Calculated properties

With r2SCAN+rVV10, we obtain for Br3Li2Pr in R3m a theoretical density of 4.81 g/cm³, an energy above the convex hull of competing phases of 32 meV per atom and a DOS(EF) of 0.07 per eV per atom.

With DFT-r2SCAN, we obtain for B2CY in Pmma a V/N of 11.2 Å³/atom.

With DFT-r2SCAN, we obtain for CaLaNaTe3 in Imm2 a theoretical density of 4.77 g/cm³, an energy above the convex hull of competing phases of 8 meV per atom and a cohesive energy Ec of 4.06 eV atom⁻¹.

Calculations on MgIn2Se4 in Fd-3m with DFT-r2SCAN yield a high-frequency dielectric constant ε∞ (r2SCAN) of 6.82.

Calculations on ScBC in P-6m2 with DFT-PBEsol yield a theoretical density of 4.29 g/cm³ and a DOS(EF) of 0.10 per eV per atom.

With BEEF-vdW, we obtain for Na3NbO14P3Sb in Cc a V/N of 13.2 Å³/atom.

Calculations on layered LiFeO2 in R-3m with r2SCAN+U yield a V/N of 9.2 Å³/atom.

Calculations on AsCaCdH in P3m1 with DFT-r2SCAN yield a computed direct band gap of 1.78 eV.

Calculations on RhSiZr in P-62m with DFT-r2SCAN yield a magnetic moment per atom of 0.00 Bohr magnetons per atom.

Calculations on As2I2Sb2Se5 in C2 with r2SCAN+rVV10 yield a magnetic moment per atom of 0.00 Bohr magnetons per atom.

With DFT-r2SCAN, we obtain for CuInK2P2 in Ibam a V/N of 23.7 Å³/atom.

Calculations on Cu2Se4SiSr in I222 with DFT-r2SCAN yield an E_f of -0.84 eV atom⁻¹.

Calculations on AgGaHgSe3 in C2 with DFT-HSE06 yield a computed direct band gap of 1.41 eV.

With r2SCAN+rVV10, we obtain for 1T-tantalum(IV) telluride in P-3m1 a theoretical density of 8.83 g/cm³, a cohesive energy Ec of 4.84 eV atom⁻¹ and a DOS(EF) of 0.588 per eV per atom. When TaTe2 (monoclinic, C2/m) is measured, the density is 9.4 g/cm³ (298 K).

With PBEsol, quasi-harmonic to first order, we obtain for ytterbium(II) hydride (YbH2) in P-62m an average linear thermal expansion coefficient at 300 K (PBEsol) of 13.2 ppm/K, an average αL (PBEsol, 300–1000 K) of 20.1 ppm/K and an average Grüneisen parameter at 300 K (PBEsol) of 1.16.

With DFT-r2SCAN, we obtain for Al2LiTi in I4/mmm a theoretical density of 2.82 g/cm³, an energy above the convex hull of competing phases of 208 meV per atom, a cohesive energy Ec of 3.51 eV atom⁻¹ and a DOS(EF) of 0.50 per eV per atom.